Relaxed structures from a DFT study of CH3 adsorbed on Ru(0001) precovered with 2.5 acac per nm²

They can include metastable forms and reference structures, such as a clean host or a free molecule. Learned potentials proposed many of the starting structures, and made any amorphous part.

A slab (C21H31O8Ru100), relaxed in rev-vdW-DF2 with the first 50 atoms held:
160
Lattice="13.5531 0 0 -6.7765 11.7373 0 0 0 25" pbc="T T F"
Ru 0 1.565 6
Ru 2.711 1.565 6
Ru 5.421 1.565 6
Ru 8.132 1.565 6
Ru 10.842 1.565 6
Ru -1.355 3.912 6
Ru 1.355 3.912 6
Ru 4.066 3.912 6
Ru 6.777 3.912 6
Ru 9.487 3.912 6
Ru -2.711 6.26 6
Ru 0 6.26 6
Ru 2.711 6.26 6
Ru 5.421 6.26 6
Ru 8.132 6.26 6
Ru -4.066 8.607 6
Ru -1.355 8.607 6
Ru 1.355 8.607 6
Ru 4.066 8.607 6
Ru 6.776 8.607 6
Ru -5.421 10.955 6
Ru -2.711 10.955 6
Ru 0 10.955 6
Ru 2.711 10.955 6
Ru 5.421 10.955 6
Ru 1.355 0.782 8.138
Ru 4.066 0.782 8.138
Ru 6.777 0.782 8.138
Ru 9.487 0.782 8.138
Ru 12.198 0.782 8.138
Ru 0 3.13 8.138
Ru 2.711 3.13 8.138
Ru 5.421 3.13 8.138
Ru 8.132 3.13 8.138
Ru 10.843 3.13 8.138
Ru -1.355 5.477 8.138
Ru 1.355 5.477 8.138
Ru 4.066 5.477 8.138
Ru 6.777 5.477 8.138
Ru 9.487 5.477 8.138
Ru -2.711 7.825 8.138
Ru 0 7.825 8.138
Ru 2.711 7.825 8.138
Ru 5.421 7.825 8.138
Ru 8.132 7.825 8.138
Ru -4.066 10.172 8.138
Ru -1.355 10.172 8.138
Ru 1.355 10.172 8.138
Ru 4.066 10.172 8.138
Ru 6.777 10.172 8.138
Ru 8.142 6.256 10.246
Ru 0.002 1.558 10.285
Ru 2.717 1.551 10.278
Ru 5.423 1.556 10.272
Ru 8.134 1.571 10.297
Ru 10.84 1.561 10.277
Ru -1.355 3.908 10.271
Ru 1.342 3.905 10.251
Ru 4.064 3.908 10.266
Ru 6.78 3.914 10.282
Ru 9.477 3.915 10.274
Ru -2.711 6.243 10.267
Ru -0.015 6.261 10.251
Ru 2.723 6.26 10.255
Ru 5.428 6.264 10.276
Ru -4.07 8.603 10.279
Ru -1.365 8.606 10.26
Ru 1.356 8.602 10.264
Ru 4.066 8.609 10.326
Ru 6.763 8.606 10.271
Ru -5.422 10.955 10.264
Ru -2.709 10.961 10.277
Ru -0.008 10.958 10.275
Ru 2.714 10.956 10.288
Ru 5.41 10.951 10.281
Ru 1.363 0.738 12.306
Ru 6.775 0.758 12.321
Ru -0.014 3.14 12.347
Ru 2.695 3.141 12.338
Ru 5.388 3.11 12.321
Ru 10.816 3.151 12.31
Ru 1.358 5.478 12.305
Ru 4.041 5.473 12.297
Ru 9.508 5.481 12.308
Ru -2.73 7.828 12.329
Ru 0.049 7.833 12.31
Ru 8.139 7.815 12.308
Ru -4.058 10.13 12.348
Ru -1.381 10.129 12.338
Ru 1.328 10.171 12.336
Ru 6.813 10.153 12.309
Ru 9.492 0.792 12.361
Ru 12.218 0.783 12.353
Ru 8.131 3.18 12.384
Ru -1.37 5.472 12.424
Ru 6.766 5.492 12.401
Ru 2.639 7.79 12.359
Ru 5.431 7.793 12.388
Ru 4.083 10.167 12.42
Ru 4.062 0.749 12.479
O 1.078 7.474 14.085
C -2.707 9.28 14.062
O 5.217 2.767 14.335
C 0.924 6.085 14.328
H 0.89 10.185 14.283
O 9.578 0.56 14.412
O 12.461 0.563 14.443
C 5.012 1.445 14.412
O 2.494 2.954 14.415
O -0.214 3.368 14.353
O 5.655 7.473 14.434
O 8.021 3.44 14.512
C 6.33 5.172 14.484
C -0.528 5.75 14.484
C 6.649 6.582 14.505
H -2.711 8.235 14.473
H -3.605 9.787 14.497
H -1.8 9.771 14.495
C 2.979 10.992 14.488
C 3.662 0.911 14.645
H 7.135 0.865 14.556
C -1.011 4.412 14.57
C 4.273 10.363 14.635
H 5.268 4.981 14.701
H 8.28 8.022 14.684
H 10.728 3.233 14.835
C 5.492 11.096 14.837
C 2.647 1.861 15.026
H -1.135 6.515 14.99
H 4.268 9.352 15.05
C 1.803 10.181 14.964
C 6.161 0.723 15.083
C 7.198 4.151 15.132
H 8.725 6.342 15.139
H 2.878 5.928 15.244
C 7.917 7.087 15.159
H 2.045 9.136 15.174
H -0.808 11.392 15.22
H -3.139 11.701 15.188
C -2.284 4.076 15.31
H -6 10.685 15.292
H 10.594 4.939 15.386
C 1.828 5.673 15.469
H 1.756 4.596 15.648
C 6.554 10.468 15.7
H 6.402 9.386 15.782
H 0.733 1.627 15.92
H 1.399 10.675 15.866
H 6.32 1.189 16.075
C 1.788 1.639 16.239
H 7.683 7.346 16.211
H -2.013 3.73 16.325
H 1.526 6.223 16.381
C 7.11 4.003 16.623
H 6.491 10.921 16.705
H 2.042 0.712 16.768
H 1.909 2.497 16.919
H 6.063 3.817 16.907
H 7.751 3.183 16.971
H 7.412 4.943 17.113

A slab (C21H31O8Ru100), relaxed in rev-vdW-DF2 with the first 50 atoms held:
160
Lattice="13.5531 0 0 -6.7765 11.7373 0 0 0 25" pbc="T T F"
Ru 0 1.565 6
Ru 2.711 1.565 6
Ru 5.421 1.565 6
Ru 8.132 1.565 6
Ru 10.842 1.565 6
Ru -1.355 3.912 6
Ru 1.355 3.912 6
Ru 4.066 3.912 6
Ru 6.777 3.912 6
Ru 9.487 3.912 6
Ru -2.711 6.26 6
Ru 0 6.26 6
Ru 2.711 6.26 6
Ru 5.421 6.26 6
Ru 8.132 6.26 6
Ru -4.066 8.607 6
Ru -1.355 8.607 6
Ru 1.355 8.607 6
Ru 4.066 8.607 6
Ru 6.776 8.607 6
Ru -5.421 10.955 6
Ru -2.711 10.955 6
Ru 0 10.955 6
Ru 2.711 10.955 6
Ru 5.421 10.955 6
Ru 1.355 0.782 8.138
Ru 4.066 0.782 8.138
Ru 6.777 0.782 8.138
Ru 9.487 0.782 8.138
Ru 12.198 0.782 8.138
Ru 0 3.13 8.138
Ru 2.711 3.13 8.138
Ru 5.421 3.13 8.138
Ru 8.132 3.13 8.138
Ru 10.843 3.13 8.138
Ru -1.355 5.477 8.138
Ru 1.355 5.477 8.138
Ru 4.066 5.477 8.138
Ru 6.777 5.477 8.138
Ru 9.487 5.477 8.138
Ru -2.711 7.825 8.138
Ru 0 7.825 8.138
Ru 2.711 7.825 8.138
Ru 5.421 7.825 8.138
Ru 8.132 7.825 8.138
Ru -4.066 10.172 8.138
Ru -1.355 10.172 8.138
Ru 1.355 10.172 8.138
Ru 4.066 10.172 8.138
Ru 6.777 10.172 8.138
Ru 2.702 10.956 10.248
Ru 0.002 1.56 10.276
Ru 2.702 1.554 10.263
Ru 5.428 1.559 10.281
Ru 8.123 1.563 10.277
Ru 10.849 1.56 10.263
Ru -1.346 3.902 10.284
Ru 1.347 3.894 10.275
Ru 4.076 3.896 10.261
Ru 6.774 3.909 10.271
Ru 9.493 3.907 10.278
Ru -2.712 6.259 10.266
Ru -0.003 6.266 10.28
Ru 2.712 6.267 10.266
Ru 5.44 6.269 10.259
Ru 8.142 6.255 10.264
Ru -4.065 8.604 10.263
Ru -1.34 8.605 10.267
Ru 1.365 8.616 10.277
Ru 4.066 8.606 10.263
Ru 6.785 8.605 10.286
Ru -2.707 10.946 10.279
Ru -0.004 10.948 10.329
Ru 5.419 10.94 10.28
Ru -5.433 10.956 10.257
Ru 1.38 0.749 12.304
Ru 9.495 0.751 12.292
Ru 5.435 3.141 12.339
Ru 8.135 3.142 12.332
Ru 10.852 3.105 12.324
Ru 2.708 3.158 12.319
Ru 1.403 5.428 12.309
Ru 4.058 5.427 12.295
Ru 6.756 5.493 12.309
Ru 9.481 5.49 12.34
Ru -2.694 7.82 12.342
Ru 5.383 7.797 12.332
Ru -4.039 10.194 12.34
Ru 6.798 10.172 12.311
Ru 12.193 0.746 12.356
Ru 4.037 0.778 12.351
Ru 6.81 0.783 12.428
Ru 0.029 3.091 12.415
Ru -1.328 5.499 12.352
Ru 0.063 7.809 12.353
Ru 2.722 7.762 12.421
Ru 8.125 7.82 12.4
Ru -1.414 10.152 12.364
Ru 1.355 10.189 12.43
Ru 4.079 10.178 12.403
C 2.799 4.713 14.046
O 1.363 7.925 14.07
O 4.133 7.897 14.06
O -3.044 9.781 14.132
H 3.524 0.973 14.242
H -1.726 5.888 14.192
C 5.635 1.718 14.448
O 5.457 3.021 14.397
O 8.269 3.079 14.418
O 11.078 3.157 14.352
C -1.268 3.681 14.42
H 3.729 5.232 14.411
O 9.32 5.721 14.352
C -3.241 8.404 14.376
C 1.46 9.288 14.4
C 4.093 9.257 14.368
O 12.427 0.734 14.463
H 2.835 3.701 14.513
H 1.946 5.277 14.496
C 8.439 6.704 14.529
C 8.856 8.068 14.474
C 2.79 9.896 14.456
C 6.951 1.115 14.631
C -0.082 2.876 14.64
H 6.688 5.406 14.645
C 4.452 0.911 14.913
C -0.153 1.464 14.865
C -1.209 5.113 14.865
C 8.055 1.973 14.991
H 8.221 8.808 14.982
H 6.138 9.413 15.043
H 2.813 10.844 14.999
H 6.916 0.159 15.143
H 0.759 3.387 15.113
H -0.206 5.468 15.126
H -2.111 11.594 15.115
C 7.151 6.268 15.181
H -0.501 9.78 15.245
H -5.443 11.679 15.193
H 6.413 7.073 15.269
H -1.38 7.835 15.391
C 5.122 9.632 15.408
C -2.449 7.958 15.594
C 0.538 9.616 15.56
H 5.071 10.698 15.647
C 0.881 0.793 15.732
H 9.974 1.377 15.702
H -1.89 5.202 15.728
H 4.057 1.404 15.821
H -2.851 7.013 15.976
H 1.666 1.484 16.06
C 8.98 1.613 16.121
H 0.893 10.487 16.123
H 7.393 5.866 16.183
H 0.555 8.758 16.254
H 4.942 9.034 16.321
H -2.568 8.725 16.383
H 0.371 0.381 16.619
H 8.611 0.779 16.731
H 9.124 2.506 16.747

A slab (C21H31O8Ru100), relaxed in rev-vdW-DF2 with the first 50 atoms held:
160
Lattice="13.5531 0 0 -6.7765 11.7373 0 0 0 25" pbc="T T F"
Ru 0 1.565 6
Ru 2.711 1.565 6
Ru 5.421 1.565 6
Ru 8.132 1.565 6
Ru 10.842 1.565 6
Ru -1.355 3.912 6
Ru 1.355 3.912 6
Ru 4.066 3.912 6
Ru 6.777 3.912 6
Ru 9.487 3.912 6
Ru -2.711 6.26 6
Ru 0 6.26 6
Ru 2.711 6.26 6
Ru 5.421 6.26 6
Ru 8.132 6.26 6
Ru -4.066 8.607 6
Ru -1.355 8.607 6
Ru 1.355 8.607 6
Ru 4.066 8.607 6
Ru 6.776 8.607 6
Ru -5.421 10.955 6
Ru -2.711 10.955 6
Ru 0 10.955 6
Ru 2.711 10.955 6
Ru 5.421 10.955 6
Ru 1.355 0.782 8.138
Ru 4.066 0.782 8.138
Ru 6.777 0.782 8.138
Ru 9.487 0.782 8.138
Ru 12.198 0.782 8.138
Ru 0 3.13 8.138
Ru 2.711 3.13 8.138
Ru 5.421 3.13 8.138
Ru 8.132 3.13 8.138
Ru 10.843 3.13 8.138
Ru -1.355 5.477 8.138
Ru 1.355 5.477 8.138
Ru 4.066 5.477 8.138
Ru 6.777 5.477 8.138
Ru 9.487 5.477 8.138
Ru -2.711 7.825 8.138
Ru 0 7.825 8.138
Ru 2.711 7.825 8.138
Ru 5.421 7.825 8.138
Ru 8.132 7.825 8.138
Ru -4.066 10.172 8.138
Ru -1.355 10.172 8.138
Ru 1.355 10.172 8.138
Ru 4.066 10.172 8.138
Ru 6.777 10.172 8.138
Ru 4.059 3.915 10.242
Ru 0.005 1.568 10.281
Ru 2.697 1.565 10.262
Ru 5.428 1.561 10.257
Ru 8.131 1.564 10.268
Ru 10.833 1.563 10.282
Ru -1.345 3.911 10.274
Ru 1.354 3.912 10.265
Ru 6.775 3.921 10.266
Ru 9.497 3.913 10.276
Ru -2.704 6.255 10.295
Ru -0.009 6.261 10.275
Ru 2.716 6.263 10.268
Ru 5.426 6.263 10.304
Ru 8.124 6.257 10.292
Ru -4.062 8.616 10.284
Ru -1.366 8.616 10.269
Ru 1.343 8.612 10.268
Ru 4.068 8.609 10.27
Ru 6.772 8.604 10.286
Ru -2.711 10.947 10.265
Ru -0.008 10.949 10.276
Ru -5.421 10.95 10.273
Ru 2.712 10.955 10.284
Ru 5.413 10.954 10.277
Ru 1.394 0.789 12.304
Ru 4.075 0.804 12.298
Ru 6.759 0.776 12.29
Ru 12.211 0.769 12.345
Ru 5.377 3.123 12.315
Ru 10.855 3.116 12.33
Ru 1.38 5.516 12.307
Ru 9.494 5.472 12.332
Ru -2.699 7.819 12.343
Ru 0.041 7.836 12.312
Ru 2.67 7.799 12.302
Ru -4.035 10.2 12.349
Ru 1.345 10.157 12.312
Ru 4.037 10.157 12.347
Ru 6.782 10.193 12.33
Ru 9.412 0.779 12.371
Ru 0.055 3.126 12.393
Ru 2.742 3.127 12.354
Ru 8.116 3.112 12.356
Ru 4.042 5.449 12.351
Ru 6.777 5.435 12.375
Ru -1.329 5.473 12.358
Ru 5.381 7.815 12.401
Ru 8.137 7.819 12.357
Ru -1.322 10.204 12.505
H 11.918 0.137 14.104
C 4.066 3.925 14.053
H 8.764 8.053 14.13
H 9.602 5.892 14.306
C -1.269 2.38 14.413
O 11.092 2.947 14.364
H 4.08 4.98 14.448
O 6.928 5.09 14.444
O -1.096 5.371 14.445
C 6.634 8.769 14.445
O 6.711 10.076 14.383
O -3.639 10.347 14.36
C -2.35 10.716 14.432
O 9.23 0.903 14.504
C 7.919 2.897 14.493
H 3.195 3.41 14.526
H 4.987 3.45 14.469
C 8.017 4.337 14.528
O -2.563 7.733 14.467
O 3.902 9.965 14.462
H 6.881 2.531 14.613
C -0.082 3.181 14.605
C 5.372 8.068 14.622
C -1.271 9.713 14.634
H 4.041 1.111 14.686
C -0.092 4.607 14.736
C 12.346 0.94 14.818
H 1.43 6.122 14.878
C 7.874 8.046 14.862
C 4.144 8.774 14.864
H 0.783 2.669 15.033
C 9.262 5.047 14.981
H -0.203 0.607 15.102
C 8.816 1.903 15.131
H 10.124 4.398 15.141
H 5.454 7.074 15.071
C -1.719 8.423 15.097
C 4.622 0.296 15.166
H 5.68 0.588 15.22
H 7.665 7.025 15.183
H -0.401 10.111 15.167
H 2.109 8.31 15.356
C 1.044 5.271 15.469
H 11.627 0.762 15.636
H 8.369 8.651 15.642
H 1.865 4.584 15.707
C 3.115 8.165 15.78
H 9.024 5.609 15.902
H 3.299 7.1 15.973
H 4.213 0.18 16.188
H 0.641 5.686 16.409
C -1.305 7.951 16.463
C 9.068 1.983 16.609
H -1.581 6.9 16.598
H -0.221 8.082 16.602
H 3.158 8.712 16.739
H 9.725 2.843 16.817
H 9.546 1.064 16.969
H 8.125 2.159 17.151
H -1.806 8.571 17.227

A slab (C21H31O8Ru100), relaxed in rev-vdW-DF2 with the first 50 atoms held:
160
Lattice="13.5531 0 0 -6.7765 11.7373 0 0 0 25" pbc="T T F"
Ru 0 1.565 6
Ru 2.711 1.565 6
Ru 5.421 1.565 6
Ru 8.132 1.565 6
Ru 10.842 1.565 6
Ru -1.355 3.912 6
Ru 1.355 3.912 6
Ru 4.066 3.912 6
Ru 6.777 3.912 6
Ru 9.487 3.912 6
Ru -2.711 6.26 6
Ru 0 6.26 6
Ru 2.711 6.26 6
Ru 5.421 6.26 6
Ru 8.132 6.26 6
Ru -4.066 8.607 6
Ru -1.355 8.607 6
Ru 1.355 8.607 6
Ru 4.066 8.607 6
Ru 6.776 8.607 6
Ru -5.421 10.955 6
Ru -2.711 10.955 6
Ru 0 10.955 6
Ru 2.711 10.955 6
Ru 5.421 10.955 6
Ru 1.355 0.782 8.138
Ru 4.066 0.782 8.138
Ru 6.777 0.782 8.138
Ru 9.487 0.782 8.138
Ru 12.198 0.782 8.138
Ru 0 3.13 8.138
Ru 2.711 3.13 8.138
Ru 5.421 3.13 8.138
Ru 8.132 3.13 8.138
Ru 10.843 3.13 8.138
Ru -1.355 5.477 8.138
Ru 1.355 5.477 8.138
Ru 4.066 5.477 8.138
Ru 6.777 5.477 8.138
Ru 9.487 5.477 8.138
Ru -2.711 7.825 8.138
Ru 0 7.825 8.138
Ru 2.711 7.825 8.138
Ru 5.421 7.825 8.138
Ru 8.132 7.825 8.138
Ru -4.066 10.172 8.138
Ru -1.355 10.172 8.138
Ru 1.355 10.172 8.138
Ru 4.066 10.172 8.138
Ru 6.777 10.172 8.138
Ru 2.702 10.956 10.248
Ru 0.001 1.56 10.276
Ru 2.702 1.554 10.263
Ru 5.428 1.559 10.281
Ru 8.123 1.563 10.277
Ru 10.849 1.56 10.263
Ru -1.346 3.902 10.284
Ru 1.346 3.894 10.275
Ru 4.076 3.896 10.261
Ru 6.774 3.909 10.271
Ru 9.493 3.907 10.278
Ru -2.712 6.259 10.266
Ru -0.003 6.266 10.28
Ru 2.712 6.267 10.266
Ru 5.44 6.269 10.259
Ru 8.142 6.255 10.264
Ru -4.065 8.604 10.263
Ru -1.34 8.605 10.267
Ru 1.365 8.616 10.277
Ru 4.067 8.606 10.263
Ru 6.785 8.605 10.286
Ru -2.707 10.946 10.279
Ru -0.004 10.948 10.328
Ru 5.418 10.94 10.28
Ru -5.433 10.956 10.257
Ru 1.379 0.749 12.303
Ru 9.495 0.751 12.292
Ru 5.435 3.141 12.34
Ru 8.135 3.142 12.332
Ru 10.853 3.105 12.325
Ru 2.708 3.158 12.319
Ru 1.402 5.428 12.31
Ru 4.058 5.427 12.295
Ru 6.756 5.493 12.309
Ru 9.481 5.49 12.34
Ru -2.694 7.82 12.342
Ru 5.383 7.798 12.332
Ru -4.039 10.194 12.34
Ru 6.798 10.172 12.31
Ru 12.192 0.746 12.356
Ru 4.037 0.779 12.352
Ru 6.81 0.783 12.428
Ru 0.029 3.091 12.416
Ru -1.328 5.499 12.352
Ru 0.063 7.809 12.353
Ru 2.722 7.762 12.421
Ru 8.125 7.821 12.4
Ru -1.414 10.153 12.364
Ru 1.355 10.189 12.43
Ru 4.079 10.178 12.404
C 2.798 4.714 14.046
O 1.363 7.925 14.07
O 4.133 7.898 14.06
O -3.045 9.781 14.133
H 3.522 0.973 14.243
H -1.727 5.887 14.191
C 5.632 1.719 14.449
O 5.455 3.022 14.397
O 8.267 3.079 14.418
O 11.078 3.155 14.353
C -1.268 3.679 14.42
H 3.728 5.232 14.411
O 9.319 5.721 14.352
C -3.242 8.405 14.376
C 1.46 9.288 14.4
C 4.093 9.257 14.368
O 12.431 0.732 14.463
H 2.835 3.702 14.514
H 1.946 5.278 14.496
C 8.438 6.704 14.528
C 8.855 8.068 14.474
C 2.79 9.896 14.455
C 6.948 1.116 14.632
C -0.082 2.875 14.642
H 6.686 5.407 14.642
C 4.449 0.913 14.915
C -0.154 1.464 14.87
C -1.209 5.112 14.865
C 8.053 1.973 14.99
H 8.221 8.809 14.981
H 6.138 9.414 15.046
H 2.813 10.845 14.998
H 6.913 0.16 15.143
H 0.757 3.387 15.116
H -0.207 5.467 15.126
H -2.114 11.596 15.118
C 7.149 6.268 15.179
H -0.5 9.779 15.246
H -5.426 11.695 15.182
H 6.412 7.074 15.267
H -1.38 7.835 15.391
C 5.121 9.631 15.41
C -2.45 7.958 15.594
C 0.539 9.616 15.56
H 5.069 10.698 15.65
C 0.88 0.791 15.735
H 9.97 1.363 15.693
H -1.891 5.201 15.727
H 4.054 1.407 15.822
H -2.852 7.013 15.974
H 1.652 1.487 16.085
C 8.981 1.611 16.117
H 0.894 10.489 16.122
H 7.391 5.865 16.181
H 0.557 8.759 16.255
H 4.94 9.032 16.321
H -2.57 8.724 16.383
H 0.368 0.352 16.607
H 8.607 0.783 16.733
H 9.139 2.506 16.736
